{"compound": "gallium incorporated at one Si lattice site 1.5 Å beneath the IrSi(011) surface (Si-terminated)", "system": "b < a < c setting", "method": "rev-vdW-DF2", "remark": "this method missed its lab check on pure metals", "reaction energy of Ga-for-Si substitution by GaH₃ gas, with 3/2 H₂(g) and solid Si as by-products [eV]": -0.59, "E_segr from a like site at 4.5 Å depth to this site (negative if exothermic) [eV]": 0.02}
{"compound": "B substituting for one Rh atom at a depth of 1.2 Å in Rh(110)", "system": "relaxed B position: off-site", "method": "rev-vdW-DF2", "remark": "this method missed its lab check on pure metals", "reaction energy of B-for-Rh substitution by BH₃ gas, with 3/2 H₂(g) and solid Rh as by-products [eV]": -0.98, "E_segr from a like site at 5.2 Å depth to this site (negative if exothermic) [eV]": -0.90}
{"compound": "P_W defect 5.1 Å beneath the Si-terminated surface of tetragonal WSi₂(112)", "method": "rev-vdW-DF2", "remark": "this method missed its lab check on pure metals", "reaction energy of P-for-W substitution by PH₃ gas, with 3/2 H₂(g) and solid W as by-products [eV]": 3.54}
{"compound": "tantalum incorporated at one Al lattice site 2.8 Å beneath the RuAl(100) surface (Al-terminated)", "method": "rev-vdW-DF2", "remark": "this method missed its lab check on pure metals", "substitutional energy of Ta at the Al site (μ_Ta and μ_Al from the pure solids) [eV]": -0.25, "E_segr from a like site at 5.8 Å depth to this site (negative if exothermic) [eV]": 0.22}